| Formula | Symmetry | Case | Theory | Remark | Defect formation energy [eV] |
|---|---|---|---|---|---|
| Ti2CN | I41/amd | neutral C vacancy, reconstructed, with one N atom moved from its own site to a site of C, removed C referred to the pure element | DFT-r2SCAN | not checked against measurements | 1.26 |